rhombohedral-stacked MoS₂ bilayer in the AbA BcB configuration, under 8 GPa of vertical compressive stress, atomic planes lettered upward, capitals mark anions
functional: HSE06 on r2SCAN+rVV10 geometries
remark: not checked against measurements
energy separation of the two uppermost valence bands at the K point: 156 meV
average electrostatic potential at the top-layer atoms relative to the bottom-layer atoms: -132.3 mV

a parallel bilayer of WS2 in AbA BcB stacking, at -2% biaxial strain, sites lettered from the bottom, anions in capitals
functional: rev-vdW-DF2 with spin-orbit coupling
remark: not checked against measurements
energy separation of the two uppermost valence bands at the K point: 61 meV
average electrostatic potential at the top-layer atoms relative to the bottom-layer atoms: -51.9 mV

rhombohedral-stacked MoSe₂ bilayer in the AbA BcB configuration, under 1 GPa of vertical compressive stress, atomic planes lettered upward, capitals mark anions
functional: rev-vdW-DF2 with spin-orbit coupling
remark: not checked against measurements
energy separation of the two uppermost valence bands at the K point: 76 meV
average electrostatic potential at the top-layer atoms relative to the bottom-layer atoms: -64.4 mV

a parallel bilayer of H-MoTe2 in AbA BcB stacking, at -1% biaxial strain, sites lettered from the bottom, anions in capitals
functional: HSE06 on r2SCAN+rVV10 geometries
remark: not checked against measurements
energy separation of the two uppermost valence bands at the K point: 54 meV
average electrostatic potential at the top-layer atoms relative to the bottom-layer atoms: -44.3 mV